Formula & Symmetry & measured & Functional & Remark & Bulk modulus [GPa] \\
\hline
L12 TiAl3 & Pm-3m & TiAl3 (tI8, I4/mmm): bulk modulus 105.6 GPa (polycrystal, average of single-crystal constants) & DFT-r2SCAN & - & 117 \\
trigonal BaSr$_2$S$_3$ & #164 & - & DFT-PBEsol & - & 51 \\
orthorhombic K$_2$Li$_4$BiSb & #25 & - & HISS & - & 17 \\
tetragonal Nb$_2$NiRh$_3$Al$_6$ & #107 & - & PET-OMat-S (machine-learned potential) & - & 164 \\
trigonal Pt$_3$S$_2$Se$_4$ & #156 & - & rVV10 & - & 53 \\
tetragonal AgGaGeS$_4$ (AGGS) & #82 & - & DFT-PBEsol & - & 39 \\
MgAgCl3 & P-31m & - & PET-MAD-S 1.6 (machine-learned potential) & - & 22 \\
monoclinic Ta$_3$NbN$_4$O$_4$ & #8 & - & DFT-PBEsol & - & 233 \\
monoclinic Mg$_2$CdHgTe$_4$ & #6 & - & DFT-PBEsol & - & 20 \\
cubic VGaF$_3$ & #221 & - & SevenNet-0 (machine-learned potential) & doubtful: the cell is unstable against strain in DFT & 75 \\
tetragonal Ti$_5$Ru$_3$ & #123 & - & DFT-PBEsol & - & 192 \\
triclinic CdSc$_2$SeTe$_3$ & #1 & - & vdW-DF2 & - & 19 \\